Calculated properties

## zb-GaN:Zn,Mo with Zn on 12.5% and Mo on 4.17% of cation sites, unstressed, disorder represented by a single Ga$_{40}$Zn$_{6}$Mo$_{2}$N$_{48}$ quasirandom cell
r2SCAN+rVV10 results
remark: not checked against measurements
energy relative to the wurtzite phase: 4.6 meV per formula unit

## cubic BAs in F$\bar{4}$3m, point defect Sb$_\text{B}$
r2SCAN with HSE06 band edges results
transition level above valence band (+1/0): 1.41 eV
transition level below conduction band (+1/0): 0.42 eV

## self-trapped holes (a peroxide at charge +2) in amorphous InGaZnO4, on atoms within a few Å of an O site at the top of the valence band, originally bonded to Zn at 1.95 Å, Ga at 1.95 Å, Zn at 2.00 Å, In at 2.17 Å
HSE06 (relaxed in HSE06) results
remark: a learned potential made the glass; not checked against measurements, and a related check on crystals missed; one site in one model
effective correlation energy U: -0.60 eV

## the gas-phase reaction HfF4 + H2O → HfF3(OH) + HF
PBE0-D3(BJ) results
remark: not checked against measurements; the saddle lies below the separated products; the barrier from the reactants' complex may be much higher
activation enthalpy at 298 K (one step, from separated reactants): 1.1 kJ/mol
activation entropy at 298 K and 1 bar (one step, from separated reactants): -129 J/(mol K)

## bare W(110), reaction APTES → Si(OEt)2(C3H8N)* + OEt* (APTES = (3-aminopropyl)triethoxysilane), 1.13 nm² cell
optB88-vdW//r2SCAN+rVV10 results
remark: not checked against measurements
reaction energy (from the separated reactants to the adsorbed products, with the surface annealed): -3.63 eV

## gas-phase reaction SiH3(SMe) → SiH3 + SMe
PBE0-D3(BJ) results
Si-S distance to the leaving ligand in the reactant: 2.125 Å
total Wiberg-Mayer bond order to the leaving ligand: 1.00
relaxed force constant of the bond that breaks: 251 N/m
Bader charge on the leaving ligand in the reactant: -0.68 e
electronic dissociation energy to unrelaxed fragments: 357 kJ/mol

## amorphous oxide of Ga and Zn in the atomic ratio 1:2, O atom (bonded to 3 Ga; 3.01 Å from the defect) at interstitial H (charge +1; as a hydroxyl; nearest metals Zn at 2.5 Å, Zn at 2.5 Å, Zn at 2.5 Å, Zn at 2.9 Å and Ga at 2.9 Å)
r2SCAN results
remark: such values missed their lab check; a learned potential made the glass
quadrupole coupling C_Q of ¹⁷O: 4.62 MHz
field-gradient asymmetry η: 0.53

## gas-phase SiH$_{4}$ activation by Ru(CH$_{2}$CHCHCH$_{2}$)(CO)$_{2}$ through oxidative addition to yield RuH(CH$_{2}$CHCHCH$_{2}$)(SiH$_{3}$)(CO)$_{2}$
transition-state theory with Eckart tunneling on CCSD(T)//ωB97X-D3(BJ) results
remark: the same calculation in ωB97M-V missed its lab check on rates; in ωB97M-V at 300 °C it's limited by collisions, so only an upper bound; a far lower saddle may exist; overstated, as the saddle lies below the reactants; may be far slower at low pressure; its basis overbinds saddles with such heavy atoms, so the barrier is probably too low
log10 of the rate constant in cm³ molecule⁻¹ s⁻¹ (100 °C, high-pressure limit): -9.4
log10 of the rate constant in cm³ molecule⁻¹ s⁻¹ (200 °C, high-pressure limit): -9.3
log10 of the rate constant in cm³ molecule⁻¹ s⁻¹ (300 °C, high-pressure limit): -9.3
log10 of the rate constant in cm³ molecule⁻¹ s⁻¹ (400 °C, high-pressure limit): -9.3

## cubic Mo in Im$\bar{3}$m, scandium on a molybdenum site at a coherent twin boundary (CTB) on (112)
RPBE on r2SCAN geometries results
remark: not checked against measurements
segregation energy (on the site nearest the fault plane, negative if bound): 0.001 eV

## electron-induced fragmentation of a free Si(NH$_{2}$) molecule into a singly charged silicon cation, neutral NH$_{2}$ and 2 outgoing electrons
r2SCAN-D4//ωB97X-D3(BJ) results
remark: not checked against measurements
thermochemical threshold energy at 0 K: 12.59 eV

## Re$_{2}$Al as a non-crystalline solid, melted and then quenched
PBEsol results
remark: not fully relaxed; a learned potential made the glass
typical distance from Al to the nearest Al: 2.66 Å
typical distance from Al to the nearest Re: 2.57 Å
typical distance from Re to the nearest Re: 2.54 Å

## gaseous BiOF, name: fluorooxobismuth
ωB97M-V//ωB97X-D3(BJ) results
remark: not checked against measurements
vertical ionization energy: 10.26 eV
adiabatic ionization energy: 9.83 eV
vertical electron affinity: 1.63 eV
adiabatic electron affinity: 1.85 eV
anion vertical detachment energy: 1.96 eV